Calculated properties

According to r2SCAN meta-GGA, In$_2$Ga$_2$N$_3$Sb [Pm, No. 6] has an average volume per atom of 17.0 Å^3/atom.

At the BLYP+U level, ErMnIr4 [F-43m] (remark: not the ground state) shows a calculated energy gap of 0.00 eV.

At the r2SCAN meta-GGA level, Ti$_2$NbB$_2$ [P4/mbm, No. 127] shows a density of 5.800 g cm⁻³, a mean nearest-neighbor separation of 2.183 Å, an a-axis length of 6.136 Å, a unit cell dimension c of 3.198 Å and an average of the 12 shortest interatomic distances from the Nb site of 2.680 Å.

At the DFT-LDA level, ordered Hg$_{0.2}$Zn$_{0.8}$S [I$\bar{4}$, No. 82] (remark: doubtful: it includes the strain energy of another functional's geometry) shows a ΔE$_f$ of -0.76 eV per atom.